First-principles data

r²SCAN gives InCuHf2 in I4/mmm a mean Bader basin volume (Hf) of 18.7 Å³, a mean Bader basin volume (Cu) of 16.0 Å³ and a mean Bader basin volume (In) of 22.1 Å³.